Formula  Case  Theory  Remark  Result
amorphous multicomponent oxide with In, Ga and Zn cations in a mole ratio of 1:2:1  nearest metal to an H on metal at interstitial H (charge -1)  r2SCAN ΔSCF  not checked against measurements; a learned potential made the glass; some sites include a lasting rearrangement of the glass; most sites probably have a lower form  1σ scatter in ΔEB(In 3d) over 4 sites where the atom is In 0.32 eV
bare Co(0001)  Ru atom (bonded to 7 C, and to Co of the surface) of intact adsorbed tricarbonyl(1,3-cyclohexadiene)ruthenium, coverage 1.19 per nm²  RPBE ΔSCF on r2SCAN+rVV10 geometries  not checked against measurements; less sure for a transition metal in a compound  core-level Ru 3d5/2 binding-energy shift (relative to Ru bonded to 7 C in gaseous Ru(chd)(CO)3, after adding the adsorbate-free surface's work function) -1.99 eV
Si3H8* → SiH3SiH2SiH2* + H* on Ru/Si-terminated CsCl-type RuSi(110) with 7.2 Cl/nm² preadsorbed  surface cell area 0.97 nm²  harmonic transition-state theory on optB88-vdW//rev-vdW-DF2  the same calculation in rev-vdW-DF2 missed its lab check on clean surfaces' barriers; the surface itself rearranges; the layer rearranges into a higher form than its reference, and a lower one may exist; the barrier may be too high, as the path starts above the reactants' lowest state; the saddle has no imaginary mode on a rigid slab; the saddle is mainly another motion than the bond's breaking  log10 of the reverse rate constant in s⁻¹ at 300 °C, per site at unit coverages 12.9
aqueous [Rh(C3H4N2)(OH)(H2O)4]²⁺  octahedral, singlet, ligand bound by 1 ring N, protonated at ring N; ligand, in any protonation state: imidazole  B3LYP-D4/C-PCM with no outer waters  -  highest normal-mode frequency (harmonic) 3793 cm-1
N on Si's site near the interface of SiO2 on Si(001)  1.5 Å into the Si from interface 2, at a site bonded to 2 O + 2 Si  DFT-HSE06  one site in one model  net spin magnetic moment in charge state -3 0.00 μB; nearest-neighbour distance of the N atom (N–Si), q = -3 1.627 Å; intrinsic atomic orbital charge, N atom, q = -3 -1.10 e
a single Sn adatom at an A step (with a square microfacet) of Cu(111)  -  r2SCAN+rVV10  -  nearest-neighbour distance to Cu at the foot of the step 2.61 Å; Bader charge at the step's foot 0.28 e; absolute value of the Hirshfeld magnetic moment at the step's foot 0.00 μB
bare Ag(111)  ordered monolayer of the amine C4H11N (R-NH2 → RNH2*, R = butyl)  optB88-vdW on rev-vdW-DF2 geometries  this kind of calculation missed its lab check; at one density or more, not every molecule is bonded to the surface  most stable coverage by energy per molecule (among 3.97, 4.63 and 5.56) 5.56 molecules/nm²
monoclinic hafnium(IV) oxide  defect pair of Hf-site Ba and Hf-site Nb, ground-state configuration in each charge state  DD-r2SCAN  the supercell may bias an open shell's anisotropy; not checked against measurements  formation energy shift per percent of tensile biaxial (001) strain, q = -2, at EF = EV -428 meV/%; strain coefficient of the formation energy for uniaxial stress along [100], tension positive, charge state q = -2, EF = VBM -200 meV/%
aluminium antimonide  Fe in an interstitial position, defect conc. 1E20/cm3, q = +1, 3 unpaired e⁻, excl. free-carrier scattering  r2SCAN + T-matrix and Boltzmann transport  this method missed its lab check on dopants that give free carriers; the defect's scattering is probably a little low; leaves out scattering by the defect's spin or reorientation  κph at T = 200 K 43.6 W/m·K; κph at T = 400 K 25.0 W/m·K; κph at T = 600 K 17.4 W/m·K
F-terminated Si(100)-(2×1) (one F per dimer atom)  etch step (*Si)SiF3 + Br2(g) → *SiBr + SiBrF3(g) (Br2 breaking the last Si-Si back bond; once the site has reacted with 2 F2), 1.18 nm² surface cell  RPBE//r2SCAN+rVV10  not checked against measurements; may include the relief of strain in an etched pit  ΔE (separated reactants → separated products) -2.46 eV
surface reaction CCHC(ads) → CHC(ads) + C(ads) on oxygen-covered Rh(211) (19.7 O atoms/nm²)  surface cell area 1.07 nm²  harmonic transition-state theory on rev-vdW-DF2  this method missed its lab check on clean surfaces' barriers; the surface itself rearranges; the layer rearranges into a higher form than its reference, and a lower one may exist; an adsorbed state may be short-lived; may include a further rebuilding of the surface  log10 of the reverse rate constant in s⁻¹ at 300 °C, per site at unit coverages -1.1
gallium zinc oxide (amorphous, 1 Ga per 5 Zn)  O atom (bonded to 4 Zn at 1.92 to 2.00 Å) (the lower in coupling of 2 such), quenched, defect-free, sample ID 7  HSE06 on r2SCAN geometries  such values missed their lab check; a learned potential made the glass; the sign means little, as η is near 1  ¹⁷O QCC (C_Q) -2.17 MHz